DFT results

Within HSE06 hybrid DFT, polar orthorhombic (Pca21) ZrO2 with Sn on 3.12% of the cation sites (stress-free, one quasi-random Zr31SnO64 cell) (remark: not checked against measurements) is found to have a calculated VBM–CBM gap (counting any defect levels) of 5.4 eV.
Within HSE06 on r2SCAN+rVV10 geometries, polar orthorhombic (Pca21) HfO2 with Te on 3.12% of the cation sites (zero stress, one Hf31TeO64 SQS supercell, best unconstrained minimum-energy path found for switching 32 f.u.) is found to have a calculated VBM–CBM gap (at the transition state) of 4.9 eV.
Mg-substituted polar orthorhombic ZrO2 with Mg on 3.12% of cation sites and 1.56% of the O sites vacant to compensate it (biaxially strained (+2%) (001) film, single Zr31MgO63 SQS, coherent polarization reversal by exchange of the polar and nonpolar spacer layers) was studied in HSE06 on r2SCAN+rVV10 geometries, where its calculated VBM–CBM gap (at the transition state) equals 5.2 eV.
Within HSE06 hybrid DFT, polar orthorhombic (Pca21) ZrO2 with S on 3.12% of the anion sites (Zr32O62S2 supercell, zero stress) (remark: not checked against measurements) is found to have a calculated VBM–CBM gap (counting any defect levels) of 3.7 eV.